Calculated properties

[rev-vdW-DF2] Al(CH3)2 adsorbed on Cl-precovered (5.6 nm⁻²) Al-terminated RuAl(100), cell cross-section 1.07 nm^2 (remark: the search may have missed a lower arrangement of the layer): shortest bond from adsorbate Al to surface Al = 2.54 Å, shortest bond from adsorbate Al to surface Ru = 2.67 Å, shortest bond from adsorbate C to surface Al = 2.19 Å, longest Al-C bond length within the adsorbate = 2.10 Å, longest C-H bond length within the adsorbate = 1.11 Å